Computed values

A two-dimensional crystal of S3 Sb2 (on the lattice of Sb2Se3) was studied in PBE+D3(BJ), where its electron affinity (EA) equals 4.74 eV.
A sheet of WTe2 was studied in DFT-r2SCAN, where its electron affinity (EA) equals 3.75 eV.